First-principles data

| crystal | space group | functional | V/N [Å³ per atom] |
|---|---|---|---|
| Hg1 P1 Se2 | R-3m | PET-OMat-S (machine-learned potential) | 22 |